Computed values

## freestanding (100)-oriented tetragonal Hf0.5Zr0.5O2 (P42/nmc) thin film with a thickness of 8 cation layers, indexed with a = 3.6 Å, b = 3.6 Å, c = 5.2 Å, Hf and Zr on alternating planes, each surface with 1 NH in place of O per 37 Å²
r²SCAN+rVV10 results
remark: not checked against measurements; it may have no barrier to the lower form; only metastable
mean bond length of N bound to 4 cations inside the film: 2.15 Å
average Bader charge of N coordinated by 4 cations in the film interior: -1.63 e